subsurface interstitial N under the Si-terminated MnP-type RhSi(011) surface, axes b < a < c, 1.3 N atoms/nm², most stable site 2.15 to 4.3 Å deep by rev-vdW-DF2 (remark: a whole plane shifted sideways, so it may depend on the slab's size) -> lowest of the three vibrational frequencies of N (host atoms fixed) 468 cm-1, wavenumber ν̃ of the second highest of three localised nitrogen vibrations in a static lattice 594 cm-1, highest of three vibrational eigenfrequencies with only the N atom free to move 736 cm-1
antiparallel WS2-on-MoS2 heterobilayer with AbA CbC stacking, stacking written from the bottom layer up, anion sites capitalized, lattice mismatch fully accommodated by strain by optB86b-vdW (remark: not checked against measurements) -> electrostatic potential offset between vacuum plateaus (top minus bottom) 33.3 mV, in-plane rigid-layer mode frequency 14.8 cm-1, layer-breathing mode (LBM) frequency for rigid layers 30.6 cm-1
gas-phase silylation Ti(N(CH3)2)3Cp + SiH4 → Ti(N(CH3)2)3(SiH3) + CpH by ωB97M-V//ωB97X-D3(BJ) -> transmission coefficient κ (Eckart tunneling, highest TS, 100 °C) 1.8, transmission coefficient κ (Eckart tunneling, highest TS, 200 °C) 1.4, transmission coefficient κ (Eckart tunneling, highest TS, 300 °C) 1.3, transmission coefficient κ (Eckart tunneling, highest TS, 400 °C) 1.2
gaseous AgO⁻, triplet, anion of: silver monoxide by r2SCAN-D4//ωB97X-D3(BJ) (remark: the singlet is spin-contaminated, so the true gap is probably about twice this) -> ΔE(triplet → singlet) excluding zero-point energy 0.12 eV
low quartz (silica), germanium-for-silicon substitution (Ge_Si) by r2SCAN with HSE06 band edges (remark: an unsure finite-size correction; the host's gap may be too narrow) -> ε(0/2-) − Ev 6.58 eV, Ec − ε(0/2-) 1.21 eV
neutral He atom interacting with a neutral Os atom in vacuum, lowest state found, impact parameter b = 0, vs. Ecm by scalar-relativistic ωB97M-V (remark: not checked against measurements; lacks spin-orbit coupling, which matters here) -> minimum interatomic separation R_min in a collision at 1 eV 1.853 Å, minimum interatomic separation R_min in a collision at 3 eV 1.363 Å, minimum interatomic separation R_min in a collision at 10 eV 1.112 Å, minimum interatomic separation R_min in a collision at 30 eV 0.897 Å, minimum interatomic separation R_min in a collision at 100 eV 0.663 Å
m-hafnium oxide, fluorine-for-oxygen substitution (F_O), 3-coordinate O site, mean O–Hf bond length 2.08 Å, spin-only moments 0 μB (charge +1) and 1 μB (charge 0) by HISS + one-dimensional multiphonon theory with HSE06 coupling (remark: from an extrapolated curve; near or past the s-wave limit, so it only shows fast capture; such values missed their lab check badly, and real capture can be far faster) -> direct nonradiative multiphonon electron capture cross section at T = 300 K, initial charge state +1 2.6e-14 cm²
the gas-phase dissociative electron attachment e⁻ + TaCl4(OPh) → TaCl3(OPh) + Cl⁻ by B2GP-PLYP-D3(BJ)//ωB97X-D3(BJ) (remark: not checked against measurements) -> thermochemical threshold at 0 K 0.52 eV
gas-phase dissociative ionization e⁻ + Bi(OMe)3 → Bi(OMe)2⁺ + OCH3 + 2 e⁻ by CCSD(T)//ωB97X-D3(BJ) (remark: not checked against measurements) -> thermochemical threshold at 0 K 9.94 eV
Re on Mo's site in free-standing monolayer 2H-MoTe2 by dielectric-dependent range-separated hybrid r2SCAN -> most stable charge state for EF at midgap 1 e, highest accessible stable charge state q 1 e, most negative thermodynamically stable charge -1 e
gaseous Cu(OtBu) by PBE0-D3(BJ) -> d(Cu-O), centre to ligand 1.772 Å, partial charge on the central Cu from IAO population analysis 0.59 e, net atomic charge of the central copper atom by Bader partitioning 0.56 e
non-crystalline In–Ga–Zn oxide with [In]:[Ga]:[Zn] = 1:4:1, Ga atom (with a share of the trapped electrons; neighbours O at 1.89, 1.97 and 1.99 Å; nearest metal Zn at 2.37 Å; 2.51 Å from the defect) at interstitial H (charge -1; as a hydroxyl; nearest metals Ga at 2.4 Å, Ga at 2.4 Å, Ga at 2.4 Å, Ga at 2.5 Å and Ga at 2.8 Å) by LAK ΔSCF on r2SCAN geometries (remark: not checked against measurements; a learned potential made the glass; it may ionize in a larger cell; metals trap two of the electrons, and in HSE06 such forms are almost never as stable as charge +1; without the cell's charged background, about 0.2 eV higher per unit of positive charge) -> Ga 2p chemical shift in binding energy, referenced to the average of all Ga sites in the defect-free film -0.85 eV
amorphous In-Ga-Zn oxide (In:Ga:Zn = 3:1:2), O atom (neighbours Ga at 1.85 Å (which has 3 O), Zn at 1.99 Å (4 O), In at 2.22 Å (6 O); 2.9 Å from the defect) at an O vacancy holding one H (charge 0; as H on metal; the missing O was bonded to 3 In and 1 Ga; nearest metals Zn at 1.7 Å, Ga at 1.8 Å, In at 2.5 Å, Zn at 2.9 Å and Zn at 3.5 Å) by HSE06 on r2SCAN geometries (remark: not checked against measurements; a learned potential made the glass; this form is never the stable one in HSE06) -> isotropic ¹⁷O hyperfine constant a_iso -52.4 MHz, ¹⁷O HFC tensor principal value of least magnitude -41.3 MHz, ¹⁷O hyperfine tensor eigenvalue of second-largest magnitude -41.9 MHz, largest-magnitude ¹⁷O A-tensor principal component -74.1 MHz
unsupported 8-cation-layer Hf0.5Zr0.5O2 (001) slab cleaved from the tetragonal P42/nmc phase, hkl for a 3.6 × 3.6 × 5.2 Å cell, Hf/Zr planes alternating, 2 × (O → 2 F) per face per 26 Å² by r2SCAN+rVV10 (remark: not checked against measurements; the film left that phase as it relaxed, and what it became depends on the search; the k-mesh can miss a band edge) -> ionisation energy I (mean of top and bottom faces) 8.60 eV, EA (average of both surfaces) 3.92 eV, theoretical bandgap (counting any surface states) 4.68 eV
beta-gallium oxide (C2/m), carbon-for-oxygen substitution (C_O), O site type: 3 × Ga at mean 1.87 Å, spin polarization 0 μB at q = +2 and 1 μB at q = +1, metastable minimum used for q = +2 by DD-r2SCAN (remark: one charge is never the lowest (negative U); a lower electronic state was found; such values missed their lab check) -> emission bandwidth at 0 K for electron capture by a center of charge +2 0.61 eV
a-InGaZnO4 at a low density of 5.53 g/cm³, O atom (bonded to 1 In, 1 Ga and 2 Zn; 3.09 Å from the defect) at interstitial H (charge -1; as H on metal; nearest metals Zn at 1.7 Å, Zn at 1.9 Å, Zn at 2.1 Å, Ga at 2.7 Å and Zn at 2.7 Å) by LAK on r2SCAN geometries (remark: such values missed their lab check; a learned potential made the glass; usually not the lowest form at this charge) -> ¹⁷O quadrupolar coupling constant C_Q 2.01 MHz
gaseous CoCl2(py), py: pyridine by ωB97M(2)//PBE0-D3(BJ) -> BS-doublet energy relative to the quartet state 66.2 kJ mol⁻¹
the reaction C2H2* + O* → CHC* + OH* on Ru(10-11) by RPBE//rev-vdW-DF2 -> ETS − EIS, with the reactants adsorbed separately as the initial state 1.36 eV
an extra K atom in amorphous InGaZnO4, charge +1, Fermi level at mid-gap, mean over cells' lowest sites by PBEsol on r2SCAN geometries (remark: not checked against measurements; a learned potential made the glass) -> formation energy with μ_K = E(bulk K) -2.63 eV, E_sol (ref. free K atom) -3.56 eV
R-stacked MoSe2(top)/WSe2(bottom) bilayer in the AbA BcB registry, stacking written from the bottom layer up, anion sites capitalized, lattice mismatch fully accommodated by strain by rev-vdW-DF2 (remark: not checked against measurements) -> electrostatic potential offset between vacuum plateaus (top minus bottom) -94.3 mV, in-plane rigid-layer mode frequency 16.5 cm-1, layer-breathing mode (LBM) frequency for rigid layers 27.6 cm-1
coherent epitaxial Pt film on Pd(100), film thickness 1 ML by r2SCAN+rVV10 (remark: the program warned about an electronic state; the slab's magnetism may be an artefact) -> work function Φ 5.82 eV, min. distance, first deposited layer to substrate palladium atoms 2.74 Å, q_Bader per atom (first layer) -0.11 e, surface-layer spin moment per atom, magnitude, from Hirshfeld analysis 0.43 μB, surface d-band center vs. EF, top layer -2.12 eV
gaseous InMe(acac), name: (acetylacetonato)(methyl)indium by ωB97M-V//ωB97X-D3(BJ) (remark: not checked against measurements) -> vertical ionization energy 6.92 eV, adiabatic ionization energy (AIE) 5.75 eV, vertical electron affinity 0.91 eV, adiabatic electron affinity (AEA) 1.55 eV, vertical detachment energy of the anion 2.16 eV
4H-silicon carbide (P63mc), boron–vacancy defect pair (B_Si–Va_C), 4H polytype, charge -1, on the C site with 4 Si at 1.88 to 1.90 Å and the Si site with 4 C at 1.88 to 1.89 Å, atom: Si with 3 C at 1.88 to 1.94 Å, 1.9 Å from the defect by r²SCAN (remark: the vacancy's electrons may be shared out unevenly) -> ground-state q_Bader(Si) 1.74 e, shift in the QTAIM atomic charge of Si from its value in the defect-free crystal -0.99 e
gas-phase dissociative electron attachment e⁻ + MgMe(OH) → MgMe⁻ + OH by PBE0-D3(BJ)//ωB97X-D3(BJ) (remark: not checked against measurements) -> thermochemical threshold at 0 K 3.67 eV
near-interface regular oxygen atom, a-Al2O3 on a-InGaZnO4, 3.8 Å into the amorphous InGaZnO4 from interface 1, total charge +1, reaction: O-H → H on another O, sought towards the channel's middle by HISS + transition-state theory with a kT/h prefactor (remark: one path at one site in one model; the reactants have a lower arrangement; not checked against measurements) -> log10(kf/s⁻¹) with zero-point energy correction at 125 °C 6.9, log10(kf/s⁻¹) with zero-point energy correction at 400 °C 9.6
amorphous-phase AlN, reaction Al-N + NH3 → Al-NH2 + H-N of one molecule with one Al-N bond, at one 2.06 Å bond picked as typical, with the attacked Al bonded to 4 N, and the leaving N to 5 Al at angles of 90°, 96°, 110° and 154° to the bond by r2SCAN on r2SCAN+rVV10 geometries (remark: the same calculation in r2SCAN+rVV10 missed its lab check on reaction energies; a learned potential made the glass; other bonds change too; the search is unsure in glasses with a metal; the molecule falls apart with no barrier; includes a lasting rearrangement of the glass) -> E(product) − E(empty glass) − E(free molecule) 3.28 eV
gas-phase dissociative ionization e⁻ + Si(nPr)(OMe)2 → Si(nPr)(OMe)⁺ + OCH3 + 2 e⁻ by r2SCAN-D4//ωB97X-D3(BJ) (remark: not checked against measurements) -> thermochemical threshold at 0 K 10.79 eV
gaseous Rh(CO)(PMe3)⁺, singlet, cation of: carbonyl(trimethylphosphine)rhodium by B2GP-PLYP-D3(BJ)//ωB97X-D3(BJ) -> S–T gap E_triplet − E_singlet (without ZPVE) 0.80 eV
amorphous In-Ga-Zn oxide (In:Ga:Zn = 5:1:6), O atom (bonded to 2 In and 2 Zn; 3.16 Å from the defect) at an O vacancy holding one H (charge +1; as H on metal; the missing O was bonded to 1 In and 3 Zn; nearest metals Zn at 1.8 Å, In at 2.1 Å, Zn at 2.4 Å, Zn at 2.4 Å and In at 3.6 Å) by HSE06 on r2SCAN geometries (remark: such values missed their lab check; a learned potential made the glass) -> ¹⁷O quadrupolar coupling constant C_Q 2.25 MHz
amorphous In-Ga oxide (In:Ga = 2:1), O atom (neighbours Ga at 1.87 Å (which has 5 O), Ga at 1.99 Å (5 O), In at 2.08 Å (6 O); 2.54 Å from the defect) at interstitial H (charge -1; as H on metal; nearest metals In at 1.9 Å, In at 1.9 Å, Ga at 2.5 Å, Ga at 2.6 Å and In at 3.2 Å) by r²SCAN (remark: such values missed their lab check; a learned potential made the glass; usually not the lowest form at this charge; includes a lasting rearrangement of the glass) -> ¹⁷O quadrupolar coupling constant C_Q 5.04 MHz, EFG tensor asymmetry 0.52
P21/c HfO2 with 6.25% of the cations replaced by La, charge-balanced by O vacancies at 1.56% site concentration, epitaxially strained to the (001) plane of the polar phase at +1% biaxial strain, in its own lowest-energy orientation, single Hf30La2O63 SQS by r2SCAN+rVV10 -> β angle 98.5 degrees, cell volume normalised by the number of cation sites 34.98 Å3, mean of the two in-plane normal stresses (positive in tension) 3.3 GPa
bare Co(0001), surface Co atom (bonded to 9 Co, and to S of the adsorbate; 0.1 Å above the adsorbate-free surface's top heavy atom; one of 2 alike) beside reacted BuSH (split into C4H9S (on Co) and H (on Co)), coverage 1.19 per nm² by r2SCAN on r2SCAN+rVV10 geometries (remark: other products may be lower) -> ground-state partial charge on Co from Bader analysis 0.09 e, Bader atomic charge q(Co) in the core-hole final state, hole charge counted -0.03 e, Co local magnetic moment (spin part, ground state) 1.78 μB, local spin moment of Co in the presence of the core hole 0.49 μB